[r²SCAN] triclinic Cu5Ag4 [P-1], (001)-oriented surface, film thickness 11.6 Å: ⟨d_NN⟩ = 2.550 angstrom, slab thickness d between the centres of the outermost atoms = 10.77 angstrom, separation of the closest pair of atoms = 2.453 angstrom
[HSE] Ir2Si [Pnma], Sn substituting for Si, 1 in 8: energy of substitution = 2.4 eV
[GGA-PBEsol] monoclinic Sn2AgLa8 [C2/m], (010)-oriented surface, film thickness 8.0 Å: electronic density of states near the Fermi level (within about 0.2 eV) = 1.346 states/eV per atom
[GGA-PBEsol] monoclinic Ga2Zn2Mn3 [C2/m], (100)-oriented surface, film thickness 4.5 Å: electronic density of states near the Fermi level (within about 0.2 eV) = 0.748 states/eV per atom, maximum spin magnetic moment on a single atom = 2.834 Bohr magnetons
[HISS] trigonal MoZrN2 [P31m], (10-10)-oriented surface, film thickness 6.0 Å: computed energy gap = 0.2 eV
[GGA-PBEsol] Cs2MgSn [Cmcm]: bulk modulus K = 12 GPa
[r²SCAN] AgCu9 [Pmmm]: a = 2.583 angstrom, unit cell dimension b = 3.574 angstrom, c-axis length = 13.07 angstrom
[r²SCAN] tetragonal RhCs2F4Cl2 [I4/mmm], (100)-oriented surface, film thickness 10.4 Å: surface energy γ = 0.2 J/m2
[r²SCAN] orthorhombic K2SiAs2 [Ibam], neutral interstitial hydrogen, 30-atom supercell, referenced to the pure elements: formation enthalpy = 1.5 eV
[HSE] tetragonal SnAg2BeSe4 [I-4], chlorine-for-selenium substitution, substituted fraction x = 1/16: computed largest spacing between adjacent energy levels near the Fermi level = 0.685 eV, computed highest occupied to lowest unoccupied eigenvalue gap = 0.685 eV, total spin moment m_s of the cell = 1 Bohr magnetons, maximum spin magnetic moment on a single atom = 0.209 Bohr magnetons
[PBEsol+DMFT] NbNiAs [Pnma]: max. long-lived d moment (PM state) = 0.071 Bohr magnetons, highest instantaneous on-site magnetic moment of the d electrons = 1.726 Bohr magnetons, quasiparticle mass renormalization = 1.169
[GGA-PBEsol] cubic Tl3Sm [Pm-3m], (111)-oriented surface, film thickness 8.2 Å: E_vac − E_F = 3.4 eV
[HSE] trigonal Zn2Hg3MgTe6 [P3m1], neutral tellurium-on-mercury antisite (site 3 of 3), 36-atom host supercell: computed largest spacing between adjacent energy levels near the Fermi level = 0.897 eV, computed highest occupied to lowest unoccupied eigenvalue gap = 0.897 eV
[r²SCAN] monoclinic AlV2TaNb2 [C2/m]: V–neighbour distance averaged over the 6 closest atoms = 2.545 angstrom, Ta–neighbour distance averaged over the 6 closest atoms = 2.589 angstrom
[r²SCAN] rhombohedral CrTi3N4 [R-3m]: electronic density of states near the Fermi level (within about 0.2 eV) = 0.340 states/eV per atom, DOS spin polarization near E_F = -16.68 %, Hill-averaged shear modulus G_H = 196.4 GPa, isotropic Young's modulus in the Voigt–Reuss–Hill (VRH) scheme = 479.5 GPa, c11 = 553.5 GPa, c12 = 157.0 GPa
[r2SCAN+rVV10] triclinic SnCo2Hf4Sb [P-1]: electronic density of states near the Fermi level (within about 0.4 eV) = 0.650 states/eV per atom, mixing energy relative to Hf2CoSn and Hf2CoSb in the P21/m structure = 1.418 meV atom⁻¹
[PET-MAD-S 1.6 (machine-learned potential)] MgRhZn [I4mm], Ag substituting for Mg, 1 in 9: energy of substitution = 0.8 eV
[OFR2] hexagonal NbSe2 [P6_3/mmc]: electronic density of states near the Fermi level (within about 0.4 eV) = 0.619 states/eV per atom
[r²SCAN] monoclinic Ir3Ba2O8 [C2/m], neutral iridium self-interstitial, 26-atom supercell, referenced to the pure elements: formation enthalpy = 3.9 eV
[HSE] In4NP3 [Pmm2], neutral P-on-N antisite, 32-atom cell, from the pure elements: formation enthalpy = -1.4 eV
[BEEF-vdW] monoclinic As2O3 [C2], nanosheet, 2-layer stack: m_e* = 2.36 m0
[GGA-PBEsol] MnSb2Te4 [P-1] (remark: not the ground state; doubtful: the moment doesn't fit the electron count, so bands are partly filled on this k-mesh): computed highest occupied to lowest unoccupied eigenvalue gap = 0.000 eV
[r2SCAN+D3(BJ)] triclinic ordered ZrBr0.5Cl1.5I2 [P1]: V/N = 35 Å3/atom
[r2SCAN+D3(BJ)] orthorhombic WSTe [Pmma], nanosheet, 3-layer stack: cleaving energy = 0.5 J/m2
[r2SCAN+SOC] cubic Zn3Hf3N [Fd-3m], yttrium-for-hafnium substitution, substituted fraction x = 1/12 (remark: doubtful: it includes the strain energy of another functional's geometry): energy of substitution = 0.3 eV
[LDA] hexagonal Bi [P6_3/mmc] (remark: doubtful: the k-mesh, or the interpolation on it, may be too coarse): electronic density of states near the Fermi level (within about 0.2 eV) = 0.442 states/eV per atom, mean Fermi velocity ⟨v_F⟩ = 2.722 10⁵ m/s
[r²SCAN] orthorhombic RuZr4N2 [Cmcm], sulfur-for-nitrogen substitution, substituted fraction x = 1/8: a = 3.325 angstrom, unit cell dimension b = 11.27 angstrom, c-axis length = 11.94 angstrom, average bond length at the dopant site (6 nearest neighbors) = 2.498 angstrom, relative variation of the volume per atom = 2.866 %
[PBEsol+D3] LaOH [R-3m], neutral Li interstitial, 24-atom cell: total spin moment m_s of the cell = 1 Bohr magnetons, maximum spin magnetic moment on a single atom = 0.124 Bohr magnetons
[r²SCAN] Ca2FePbO6 [P21/c], Na substituting for Ca, 1 in 8 (remark: not the ground state): total spin moment m_s of the cell = 15 Bohr magnetons, maximum spin magnetic moment on a single atom = 3.213 Bohr magnetons
[PBEsol+DMFT] Ti5Co3Al2 [P4/mmm], (110) surface, 4.0 Å film: max. long-lived d moment (PM state) = 0.667 Bohr magnetons, highest instantaneous on-site magnetic moment of the d electrons = 1.742 Bohr magnetons, quasiparticle mass renormalization = 1.420
[r²SCAN] tetragonal PdRh4Ta5 [P4/mmm]: V/N = 16 Å3/atom
[r²SCAN] trigonal ordered CdSe0.625Te0.375 [P3m1], neutral missing selenium atom (site 3 of 5), 48-atom supercell, referenced to the pure elements: formation enthalpy = 3.1 eV